{"compound": "homogeneous gas reaction in which CrO2Cl2 and Zn(C2H5)2 swap ligands to yield CrO2(C2H5)Cl and Zn(C2H5)Cl", "method": "transition-state theory with Eckart tunneling on PW6B95-D3(BJ)//ωB97X-D3(BJ)", "remark": "not checked against measurements", "log10 rate constant (cm3 molecule-1 s-1, 100 °C, high-P limit)": -17.6, "log10 rate constant (cm3 molecule-1 s-1, 200 °C, high-P limit)": -17.2, "log10 rate constant (cm3 molecule-1 s-1, 300 °C, high-P limit)": -16.9, "log10 rate constant (cm3 molecule-1 s-1, 400 °C, high-P limit)": -16.7}
{"compound": "the gas-phase reaction Al(CH3CH(CH3)O)(CH3)2 + SiH3OH → Al(CH3CH(CH3)O)(OSiH3)(CH3) + CH4", "system": "second reactant: a molecular model of a lone silanol, in its smallest model; surface modeled: silica", "method": "transition-state theory with Eckart tunneling on r2SCAN-D4//ωB97X-D3(BJ)", "remark": "not checked against measurements; overstated, as the saddle lies below the reactants", "log10 rate constant (cm3 molecule-1 s-1, 100 °C, high-P limit)": -11.4, "log10 rate constant (cm3 molecule-1 s-1, 200 °C, high-P limit)": -12.4, "log10 rate constant (cm3 molecule-1 s-1, 300 °C, high-P limit)": -12.9, "log10 rate constant (cm3 molecule-1 s-1, 400 °C, high-P limit)": -13.3}
{"compound": "gas-phase abstraction Ni(tmeda)Cl2 + H → Ni(CH3N(CH2)CH2CH2N(CH3)CH3)Cl2 + H2", "system": "tmeda: tetramethylethylenediamine", "method": "transition-state theory with Eckart tunneling on PBE0-D3(BJ)//ωB97X-D3(BJ)", "remark": "not checked against measurements; spin-contaminated", "log10 rate constant (cm3 molecule-1 s-1, 100 °C, high-P limit)": -16.9, "log10 rate constant (cm3 molecule-1 s-1, 200 °C, high-P limit)": -15.9, "log10 rate constant (cm3 molecule-1 s-1, 300 °C, high-P limit)": -15.2, "log10 rate constant (cm3 molecule-1 s-1, 400 °C, high-P limit)": -14.7}
{"compound": "gas-phase reaction MoO2Br2 + SiF(OH)(OSiH3)2 → MoO(OSiF(OSiH3)2)(OH)Br2", "system": "second reactant: a molecular model of a silanol beside a fluoride; surface modeled: silica", "method": "transition-state theory with Eckart tunneling on ωB97M-V//ωB97X-D3(BJ)", "remark": "not checked against measurements", "log10 rate constant (cm3 molecule-1 s-1, 100 °C, high-P limit)": -26.6, "log10 rate constant (cm3 molecule-1 s-1, 200 °C, high-P limit)": -24.8, "log10 rate constant (cm3 molecule-1 s-1, 300 °C, high-P limit)": -23.5, "log10 rate constant (cm3 molecule-1 s-1, 400 °C, high-P limit)": -22.6}
{"compound": "homogeneous gas reaction in which SiHCl3 and AlCl3 swap ligands to yield SiCl4 and AlHCl2", "method": "transition-state theory with Eckart tunneling on r2SCAN-D4//ωB97X-D3(BJ)", "remark": "not checked against measurements", "log10 rate constant (cm3 molecule-1 s-1, 100 °C, high-P limit)": -25.8, "log10 rate constant (cm3 molecule-1 s-1, 200 °C, high-P limit)": -23.5, "log10 rate constant (cm3 molecule-1 s-1, 300 °C, high-P limit)": -22.0, "log10 rate constant (cm3 molecule-1 s-1, 400 °C, high-P limit)": -20.9}
{"compound": "gas-phase oxidative addition CoCp(CO) + H2O → CoHCp(OH)(CO)", "method": "transition-state theory with Eckart tunneling on CCSD(T)//ωB97X-D3(BJ)", "remark": "the same calculation in ωB97M-V missed its lab check on rates; a large T1 diagnostic; needs a change of spin, so may be far slower; may be far slower at low pressure; its basis overbinds saddles with such heavy atoms, so the barrier is probably too low", "log10 of the high-pressure rate constant k∞ (cm³ molecule⁻¹ s⁻¹) on the singlet potential energy surface at T = 100 °C": -21.3, "log10 of the high-pressure rate constant k∞ (cm³ molecule⁻¹ s⁻¹) on the singlet potential energy surface at T = 200 °C": -19.9, "log10 of the high-pressure rate constant k∞ (cm³ molecule⁻¹ s⁻¹) on the singlet potential energy surface at T = 300 °C": -18.9, "log10 of the high-pressure rate constant k∞ (cm³ molecule⁻¹ s⁻¹) on the singlet potential energy surface at T = 400 °C": -18.1}
{"compound": "gas-phase SiH4 activation by RhCl(PF3) through oxidative addition to yield RhH(SiH3)Cl(PF3)", "method": "transition-state theory with Eckart tunneling on r2SCAN-D4//ωB97X-D3(BJ)", "remark": "the same calculation in ωB97M-V missed its lab check on rates; needs a change of spin, so may be far slower; may be far slower at low pressure; a path in another spin may be far faster", "log₁₀ k∞ at 100 °C (triplet PES, k∞ in cm³ molec⁻¹ s⁻¹)": -12.2, "log₁₀ k∞ at 200 °C (triplet PES, k∞ in cm³ molec⁻¹ s⁻¹)": -12.2, "log₁₀ k∞ at 300 °C (triplet PES, k∞ in cm³ molec⁻¹ s⁻¹)": -12.2, "log₁₀ k∞ at 400 °C (triplet PES, k∞ in cm³ molec⁻¹ s⁻¹)": -12.1}
{"compound": "the gas-phase ligand exchange IrF6 + SiCl4 → IrClF5 + SiCl3F", "method": "transition-state theory with Eckart tunneling on PW6B95-D3(BJ)//ωB97X-D3(BJ)", "remark": "not checked against measurements; strong spin-orbit coupling is left out", "log10 rate constant (cm3 molecule-1 s-1, 100 °C, high-P limit)": -25.8, "log10 rate constant (cm3 molecule-1 s-1, 200 °C, high-P limit)": -23.1, "log10 rate constant (cm3 molecule-1 s-1, 300 °C, high-P limit)": -21.4, "log10 rate constant (cm3 molecule-1 s-1, 400 °C, high-P limit)": -20.1}
{"compound": "gas-phase addition reaction of WOCl4 with HI giving W(OH)Cl4I", "method": "transition-state theory with Eckart tunneling on PBE0-D3(BJ)//ωB97X-D3(BJ)", "remark": "not checked against measurements; may be far slower at low pressure", "log10 rate constant (cm3 molecule-1 s-1, 100 °C, high-P limit)": -24.9, "log10 rate constant (cm3 molecule-1 s-1, 200 °C, high-P limit)": -22.5, "log10 rate constant (cm3 molecule-1 s-1, 300 °C, high-P limit)": -20.9, "log10 rate constant (cm3 molecule-1 s-1, 400 °C, high-P limit)": -19.8}
{"compound": "gas-phase reaction WF6 + Si(OH)2(OSiH3)2 → W(OSi(OH)(OSiH3)2)F5 + HF", "system": "second reactant: a molecular model of a geminal silanol; surface modeled: silica", "method": "transition-state theory with Eckart tunneling on PBE0-D3(BJ)//ωB97X-D3(BJ)", "remark": "not checked against measurements", "log10 rate constant (cm3 molecule-1 s-1, 100 °C, high-P limit)": -23.5, "log10 rate constant (cm3 molecule-1 s-1, 200 °C, high-P limit)": -22.0, "log10 rate constant (cm3 molecule-1 s-1, 300 °C, high-P limit)": -20.9, "log10 rate constant (cm3 molecule-1 s-1, 400 °C, high-P limit)": -20.2}
{"compound": "insertion SiCl4(g) + SiH2(g) → SiH2ClSiCl3(g)", "method": "transition-state theory with Eckart tunneling on CCSD(T)//ωB97X-D3(BJ)", "remark": "the same calculation in ωB97M-V missed its lab check on rates; overstated, as the saddle lies below the reactants; may be far slower at low pressure", "log10 rate constant (cm3 molecule-1 s-1, 100 °C, high-P limit)": -14.5, "log10 rate constant (cm3 molecule-1 s-1, 200 °C, high-P limit)": -14.2, "log10 rate constant (cm3 molecule-1 s-1, 300 °C, high-P limit)": -14.0, "log10 rate constant (cm3 molecule-1 s-1, 400 °C, high-P limit)": -13.8}
{"compound": "gas-phase ligand exchange Cu(hfac)(vtms) + AlH3 → CuH(vtms) + AlH2(hfac)", "system": "hfac: hexafluoroacetylacetonate, vtms: vinyltrimethylsilane, SiC5H12", "method": "transition-state theory with Eckart tunneling on r2SCAN-D4//ωB97X-D3(BJ)", "remark": "not checked against measurements; in ωB97M-V at 300 °C it's limited by collisions, so only an upper bound; overstated, as the saddle lies below the reactants", "log10 rate constant (cm3 molecule-1 s-1, 100 °C, high-P limit)": -9.4, "log10 rate constant (cm3 molecule-1 s-1, 200 °C, high-P limit)": -9.3, "log10 rate constant (cm3 molecule-1 s-1, 300 °C, high-P limit)": -9.3, "log10 rate constant (cm3 molecule-1 s-1, 400 °C, high-P limit)": -9.2}